{"formula": "PdYKO₃", "sg": "Imm2", "xc": "r2SCAN", "remark": "doubtful: it includes the strain energy of another functional's geometry", "ΔEf [eV/atom]": -2.1}
{"formula": "Co₉Mg₅As₇", "sg": "P-6", "xc": "PET-OMat-S (machine-learned potential)", "ΔEf [eV/atom]": -0.3}